Computed values

formula; theory; remark; valence band discontinuity ΔE_v (positive if higher in 4H-SiC) [eV]
a-La0.6Mg0.4O1.3 on top of 4H-SiC; r2SCAN with hybrid band edges; a learned potential made the glass; 2.059